Simulation summary

At the HSE06 level, Ba1 Ca1 Se1 Te1 (R3m) shows an average volume per atom of 34.3 Å³ per atom.
At the HSE06 level, MgCdZn4Se6 (P3m1) (-1.5% uniaxial strain along [1-100]) shows an average volume per atom of 24.4 Å³ per atom.